{"compound": "Zn2PdLaCa", "space_group": "Imm2", "system": "+2.4% (100) biaxial strain, out-of-plane dimension fixed", "method": "GGA-PBEsol", "remark": "without LO-TO splitting", "highest zone-center phonon frequency [cm⁻¹]": 206}
{"compound": "BaPtTe", "space_group": "I41md", "method": "r2SCAN meta-GGA", "remark": "without LO-TO splitting", "highest zone-center phonon frequency [cm⁻¹]": 159}
{"compound": "Lu2IClBr4", "space_group": "P1", "system": "on the lattice of In2IClBr4", "method": "r2SCAN+D3(BJ)", "remark": "without LO-TO splitting", "highest zone-center phonon frequency [cm⁻¹]": 247}
{"compound": "CdMg4S2Se3", "space_group": "R3m", "method": "GGA-PBEsol", "remark": "without LO-TO splitting", "highest zone-center phonon frequency [cm⁻¹]": 380}